{"formula": "orthorhombic CsKMoOF5", "sg": "Imm2, no. 44", "case": "(010) biaxial strain, ε∥ = +2%, ε⊥ = 0", "xc": "PBEsol", "total magnetic moment per atom [Bohr magnetons per atom]": 0.1}
{"formula": "monoclinic SnGe5SeTe5", "sg": "Cm, no. 8", "xc": "PBEsol", "remark": "doubtful", "me* [mₑ]": 0.20}
{"formula": "tetragonal BaCu2SnGe", "sg": "I4mm, no. 107", "xc": "HSE06", "calculated energy gap [eV]": 0.0}
{"formula": "monoclinic V3Si5Ge", "sg": "C2, no. 5", "xc": "r2SCAN", "mass per unit volume [g/cc]": 5.272, "average distance from each atom to its closest neighbor [Å]": 2.475, "lattice constant a [Å]": 4.573, "b-axis length [Å]": 7.922, "c-axis lattice parameter [Å]": 6.362, "angle between the a and c axes of the conventional cell [degrees]": 90.04}